Computed values

With PBEsol, we obtain for Ni on the Cu site in Cu1 Nb1 Rh2 [P4/mmm, tetragonal] (1 out of 8) an energy of substitution of -0.40 eV.